Computed values

Compound & Symmetry & Method & Crystallographic density Dx [g/cc] & Energy relative to the most stable decomposition products [meV atom⁻¹] & Cohesive energy (E_coh) [eV atom⁻¹] \\
\hline
AgAl2Cl8 & C2/m, no. 12 & r²SCAN+rVV10 & 2.53 & 32 & 3.40 \\